DFT results

[transition-state theory on HSE06-D3(BJ)//r2SCAN+rVV10] clean GaAs(110) under +1.5% biaxial strain, reaction PH3(g) → PH2* + H* (dissociative adsorption; PH2 goes to the Ga atom and H to the As atom) at two bonded surface atoms (bare Ga and bare As), 1.39 nm² slab cell (remark: r2SCAN+rVV10 missed its lab check on barriers): lg(r/s⁻¹) per free surface site, gas → TS, 1 Torr, 400 °C = -0.8, lg(r/s⁻¹) per free surface site, gas → TS, 1 Torr, 550 °C = -0.2, lg(r/s⁻¹) per free surface site, gas → TS, 1 Torr, 700 °C = 0.3, log10(k/s⁻¹) from the adsorbed state at 400 °C = 2.6, log10(k/s⁻¹) from the adsorbed state at 550 °C = 4.4, log10(k/s⁻¹) from the adsorbed state at 700 °C = 5.7